Computed values

formula	symmetry	system	theory	remark	result
Cd3Zn2Se3STe	Cm	-	optB88-vdW	-	cell volume per atom 27.7 A^3/atom
rhombohedral PtSeSr₂	R3̄m	-	TASK	-	calculated minimum direct energy gap 2.250 eV
rhombohedral F₆FeMn	R3̄	-	PBEsol	not the ground state	average DOS within approximately ±0.2 eV of the Fermi level 0.714 states/eV per atom; spin polarisation near the Fermi level -34.86 %; G_VRH 24.75 GPa; isotropic Young's modulus in the Voigt–Reuss–Hill (VRH) scheme 46.08 GPa; elastic tensor component C11 49.34 GPa; elastic tensor component C12 -28.04 GPa
rhombohedral Br₆NiPd	R3̄	-	HSE06	not the ground state	maximum site-projected spin moment 1.559 μB
ω-Nb	P6/mmm	+3% uniaxial strain along [1-100], other dimensions held	rMS-RPBEl	-	average DOS within approximately ±0.2 eV of the Fermi level 1.013 states/eV per atom; average Fermi velocity 4.418 10⁵ m/s; energy difference ΔE with respect to the unstrained lattice 11.44 meV/atom; uniaxial tensile stress (negative in compression) 7.205 GPa
KIBr2	R-3m	-	SevenNet-l3i5 (machine-learned potential)	without LO-TO splitting	maximum zone-center phonon frequency (no LO-TO splitting) 156 cm^-1
delta-WN	P-6m2	+2% biaxial strain in the (10-10) plane	SevenNet-0 (machine-learned potential)	without LO-TO splitting	maximum zone-center phonon frequency (no LO-TO splitting) 269 cm^-1
tetragonal Co₃Fe₂Pd	P4mm	-	HSE06	doubtful: the cell isn't fully relaxed	average DOS within approximately ±0.2 eV of the Fermi level 0.326 states/eV per atom; spin polarisation near the Fermi level -27.51 %; maximum site-projected spin moment 3.433 μB
trigonal BeCdSSe	P3m1	-	r2SCAN	-	cell volume per atom 21.1 A^3/atom
Nb2PtAl3	Cmmm	-	PBEsol	-	calculated band gap E_g 0.00 eV
wurtzite aluminum antimonide	-	under biaxial strain of -0.75% in the (0001) plane	rSCAN	-	energy difference ΔE with respect to the unstrained lattice 1.360 meV/atom; average in-plane stress (tensile positive) -0.992 GPa
hexagonal Al₃NiTa₂	P6₃/mmc	under 10 GPa pressure	PBEsol	-	average DOS within approximately ±0.4 eV of the Fermi level 0.418 states/eV per atom